DFT results

r2SCAN run on Ca3Ga2N4 in C2/c, No. 15, species: N2 finished: N2 release energy = 2.19 eV per molecule, first-step weight loss due to N2 release = 4.4 %